WMgSr₂O₆ (P2₁/c) by DFT (r2SCAN) => electron density of states mass 2.6 m_e, effective density of conduction states at 300 K 1.1e+20 per cm³, distance to the next conduction band 0.00 eV, hole mass 2.5 m_e, hole density of states mass 6.9 m_e, effective density of valence states at 300 K 4.5e+20 per cm³
NpBrClF (R3m) by r2SCAN+rVV10 => electron density of states mass 24 m_e, effective density of conduction states at 300 K 2.9e+21 per cm³, distance to the next conduction band of its spin 0.00 eV, distance to the conduction bottom of the other spin 0.79 eV, hole mass 36 m_e, hole density of states mass 13 m_e
LiPSe₂ (Cc) by DFT (r2SCAN) => electron density of states mass 1.2 m_e, effective density of conduction states at 300 K 3.4e+19 per cm³, distance to the next conduction band 1.54 eV, hole mass 0.82 m_e, hole density of states mass 1.9 m_e, effective density of valence states at 300 K 6.5e+19 per cm³
C₁₄H₁₀BrNO₂ (P1̄) by r2SCAN+rVV10 => electron density of states mass 2.3 m_e, effective density of conduction states at 300 K 8.9e+19 per cm³, distance to the next conduction band 0.06 eV, hole mass 4.7 m_e, hole density of states mass 3.5 m_e, effective density of valence states at 300 K 1.7e+20 per cm³
KNaCu2Se2 (P-3m1) by DFT (r2SCAN) => electron density of states mass 0.15 m_e, effective density of conduction states at 300 K 1.4e+18 per cm³, distance to the next conduction band 0.89 eV, hole mass 0.49 m_e, hole density of states mass 1.4 m_e, effective density of valence states at 300 K 4.1e+19 per cm³
VNaN₂ (I4̄2d) by DFT (r2SCAN) => electron density of states mass 1.7 m_e, effective density of conduction states at 300 K 5.6e+19 per cm³, distance to the next conduction band 0.34 eV, hole mass 1.9 m_e, hole density of states mass 4.7 m_e, effective density of valence states at 300 K 2.6e+20 per cm³
C₁₄H₁₂Cl₃N₅Os (C2/c) by r2SCAN+rVV10 => electron density of states mass 11 m_e, effective density of conduction states at 300 K 9.1e+20 per cm³, distance to the next conduction band 0.00 eV, hole mass 8.9 m_e, hole density of states mass 5.6 m_e, effective density of valence states at 300 K 3.3e+20 per cm³
Rb3ScV2O8 (P-3m1) by DFT (r2SCAN) => electron density of states mass 2.5 m_e, effective density of conduction states at 300 K 1e+20 per cm³, distance to the next conduction band 0.00 eV, hole mass 3.5 m_e, hole density of states mass 11 m_e, effective density of valence states at 300 K 9.6e+20 per cm³
Na₃MnBO₇P (P2₁/m) by r2SCAN+U => electron density of states mass 18 m_e, effective density of conduction states at 300 K 2e+21 per cm³, distance to the next conduction band of its spin 0.01 eV, hole mass 8.9 m_e, hole density of states mass 15 m_e, effective density of valence states at 300 K 1.4e+21 per cm³
H₁₀O₈Se (P4̄2₁c) by r2SCAN+rVV10 => electron density of states mass 0.66 m_e, effective density of conduction states at 300 K 1.4e+19 per cm³, distance to the next conduction band 1.14 eV, hole mass 28 m_e, hole density of states mass 35 m_e, effective density of valence states at 300 K 5.3e+21 per cm³
Ag2MgMnCl6 (R3) by r2SCAN+U => electron density of states mass 0.35 m_e, effective density of conduction states at 300 K 5.3e+18 per cm³, distance to the next conduction band of its spin 0.74 eV, hole mass 4.6 m_e, hole density of states mass 6.2 m_e, effective density of valence states at 300 K 3.9e+20 per cm³
Ga₂Ba₃Se₆ (C2/c) by r2SCAN+rVV10 => electron density of states mass 0.85 m_e, effective density of conduction states at 300 K 2e+19 per cm³, distance to the next conduction band 0.22 eV, hole mass 0.96 m_e, hole density of states mass 1.1 m_e, effective density of valence states at 300 K 2.9e+19 per cm³
RbNaHfBr6 (P-31c) by r2SCAN+rVV10 => electron density of states mass 6.6 m_e, effective density of conduction states at 300 K 4.2e+20 per cm³, distance to the next conduction band 0.00 eV, hole mass 15 m_e, hole density of states mass 22 m_e, effective density of valence states at 300 K 2.6e+21 per cm³
CsCuRhCl6 (C2) by r2SCAN+rVV10 => electron density of states mass 10 m_e, effective density of conduction states at 300 K 8.3e+20 per cm³, distance to the next conduction band of its spin 1.30 eV, distance to the conduction bottom of the other spin 1.34 eV, hole mass 15 m_e, hole density of states mass 6.8 m_e
RbSb(PO4)2 (P-3) by DFT (r2SCAN) => electron density of states mass 1.1 m_e, effective density of conduction states at 300 K 2.7e+19 per cm³, distance to the next conduction band 3.15 eV, hole mass 3.7 m_e, hole density of states mass 5.9 m_e, effective density of valence states at 300 K 3.6e+20 per cm³
RuLu₃O₇ (Amm2) by DFT (r2SCAN) => electron density of states mass 5.4 m_e, effective density of conduction states at 300 K 3.1e+20 per cm³, distance to the next conduction band of its spin 0.00 eV, hole mass 12 m_e, hole density of states mass 16 m_e, effective density of valence states at 300 K 1.6e+21 per cm³
TiMnO₄ (P2₁/c) by r2SCAN+U => electron density of states mass 4.5 m_e, effective density of conduction states at 300 K 2.4e+20 per cm³, distance to the next conduction band of its spin 0.00 eV, hole mass 1.9 m_e, hole density of states mass 1.9 m_e, effective density of valence states at 300 K 6.4e+19 per cm³
WCs₂Br₆ (Fm3̄m) by r2SCAN+U+rVV10 => electron density of states mass 4.5 m_e, effective density of conduction states at 300 K 2.4e+20 per cm³, distance to the next conduction band of its spin 0.99 eV, hole mass 4.5 m_e, hole density of states mass 4.5 m_e, effective density of valence states at 300 K 2.4e+20 per cm³
Sr4Sn3O10 (I4/mmm) by DFT (r2SCAN) => electron density of states mass 0.34 m_e, effective density of conduction states at 300 K 5e+18 per cm³, distance to the next conduction band 1.23 eV, hole mass 2.4 m_e, hole density of states mass 3.5 m_e, effective density of valence states at 300 K 1.6e+20 per cm³
SrMgSnP₂O₈ (P1̄) by DFT (r2SCAN) => electron density of states mass 3.9 m_e, effective density of conduction states at 300 K 1.9e+20 per cm³, distance to the next conduction band 0.66 eV, hole mass 2.8 m_e, hole density of states mass 6.5 m_e, effective density of valence states at 300 K 4.1e+20 per cm³
C10H12N2O5S (P21) by r2SCAN+rVV10 => electron density of states mass 3.4 m_e, effective density of conduction states at 300 K 1.6e+20 per cm³, distance to the next conduction band 0.04 eV, hole mass 3.3 m_e, hole density of states mass 9.0 m_e, effective density of valence states at 300 K 6.8e+20 per cm³
Li2ZnGeS4 (Pc) by DFT (r2SCAN) => electron density of states mass 3.2 m_e, effective density of conduction states at 300 K 1.4e+20 per cm³, distance to the next conduction band 0.00 eV, hole mass 1.3 m_e, hole density of states mass 1.6 m_e, effective density of valence states at 300 K 5e+19 per cm³
Ce4Mn4O11 (Pm) by r2SCAN+U => electron density of states mass 1.3 m_e, effective density of conduction states at 300 K 3.9e+19 per cm³, distance to the next conduction band of its spin 0.34 eV, distance to the conduction bottom of the other spin 0.05 eV, hole density of states mass 22 m_e, effective density of valence states at 300 K 2.5e+21 per cm³
Na₃OI (Pm3̄m) by DFT (r2SCAN) => electron density of states mass 0.30 m_e, effective density of conduction states at 300 K 4.1e+18 per cm³, distance to the next conduction band 1.41 eV, hole mass 4.2 m_e, hole density of states mass 8.0 m_e, effective density of valence states at 300 K 5.7e+20 per cm³
Fe₂KS₂ (I4/mmm) by DFT (r2SCAN) => electron density of states mass 5.2 m_e, effective density of conduction states at 300 K 3e+20 per cm³, distance to the next conduction band of its spin 0.13 eV, hole mass 1.5 m_e, hole density of states mass 4.4 m_e, effective density of valence states at 300 K 2.3e+20 per cm³
AlBi₃Se₆ (Cmc2₁) by r2SCAN+rVV10 => electron density of states mass 0.60 m_e, effective density of conduction states at 300 K 1.2e+19 per cm³, distance to the next conduction band 0.00 eV, hole mass 0.90 m_e, hole density of states mass 1.2 m_e, effective density of valence states at 300 K 3.5e+19 per cm³
C₁₄H₁₄Cl₂N₂O₄ (P1̄) by r2SCAN+rVV10 => electron density of states mass 11 m_e, effective density of conduction states at 300 K 9.4e+20 per cm³, distance to the next conduction band 0.01 eV, hole mass 2.7 m_e, hole density of states mass 3.0 m_e, effective density of valence states at 300 K 1.3e+20 per cm³
Fe₂KRbSe₄ (C2) by r2SCAN+rVV10 => electron density of states mass 4.4 m_e, effective density of conduction states at 300 K 2.3e+20 per cm³, distance to the next conduction band of its spin 0.03 eV, distance to the conduction bottom of the other spin 0.00 eV, hole mass 1.1 m_e, hole density of states mass 1.5 m_e
V₂P₃O₁₂ (P1̄) by r2SCAN+U => electron density of states mass 8.3 m_e, effective density of conduction states at 300 K 6e+20 per cm³, distance to the next conduction band of its spin 0.00 eV, distance to the conduction bottom of the other spin 0.09 eV, hole mass 28 m_e, hole density of states mass 10 m_e
UAc₂Na₃Se₆ (C2/m) by r2SCAN+rVV10 => electron density of states mass 0.54 m_e, effective density of conduction states at 300 K 9.9e+18 per cm³, distance to the next conduction band of its spin 0.49 eV, distance to the conduction bottom of the other spin 0.21 eV, hole mass 1.0 m_e, hole density of states mass 2.7 m_e
C₁₅H₁₀N₂O₂S (Cc) by r2SCAN+rVV10 => electron density of states mass 14 m_e, effective density of conduction states at 300 K 1.3e+21 per cm³, distance to the next conduction band 0.00 eV, hole mass 24 m_e, hole density of states mass 11 m_e, effective density of valence states at 300 K 9.2e+20 per cm³
GeO₂ (Pbcn) by DFT (r2SCAN) => electron density of states mass 0.26 m_e, effective density of conduction states at 300 K 3.4e+18 per cm³, distance to the next conduction band 1.32 eV, hole mass 2.6 m_e, hole density of states mass 5.1 m_e, effective density of valence states at 300 K 2.9e+20 per cm³